Simulation summary

Within SCAN, Ti₃Ru₄Ir (space group No. 166) is found to have an atomic volume of 14.0 A^3/atom.